DFT results

Formula; Space group; System; Theory; Remark; Result
YScGa4N6; Cm; -; B3LYP; -; calculated E_g 4.3 eV
SrLiSn; P6_3/mmc; (0001) biaxial strain, ε = +1.5%; PBEsol+SOC; doubtful; near-Fermi-level density of states (DOS, window half-width ≈ 0.4 eV) 0.215 states/eV per atom